With PET-OMat-S (machine-learned potential), we obtain for RhCo7 (Fm-3m) (remark: without LO-TO splitting) a highest zone-center phonon frequency of 265 cm⁻¹.

Calculations on NiCoFe8 (P3m1) with PET-OMat-S (machine-learned potential) (remark: without LO-TO splitting) yield a highest zone-center phonon frequency of 292 cm⁻¹.

With DFT-r2SCAN, we obtain for AuCaAs (P-6m2) (remark: without LO-TO splitting) a highest zone-center phonon frequency of 183 cm⁻¹.

With SevenNet-0 (machine-learned potential), we obtain for MgAl2ZrO6 (P-3m1) (remark: without LO-TO splitting) a highest zone-center phonon frequency of 882 cm⁻¹.

With PET-OMat-S (machine-learned potential), we obtain for Al5Cu4Ta (P4/mmm) (remark: doubtful: it relaxed to a cell whose proportions differ from the given one's by over 8%; without LO-TO splitting) a highest zone-center phonon frequency of 289 cm⁻¹.

Calculations on Eu2H3I (P-3m1) with DFT-r2SCAN (remark: without LO-TO splitting) yield a highest zone-center phonon frequency of 995 cm⁻¹.

With DFT-HSE06, we obtain for Cd2Ga3AlIn2 (C2/m) (remark: without LO-TO splitting) a highest zone-center phonon frequency of 185 cm⁻¹.

With DFT-r2SCAN, we obtain for Rb2Cs4SbP (P-6m2) (remark: without LO-TO splitting) a highest zone-center phonon frequency of 122 cm⁻¹.